Computed values

Al7P2As2Sb3 (space group R3m) by DFT (PBEsol) → hole mass (harmonic mean over directions) 0.275 m_e, shear modulus (Hill average) 35.05 GPa, Young's modulus (Hill average) 89.16 GPa, elastic constant C11 117.2 GPa, elastic constant C12 40.53 GPa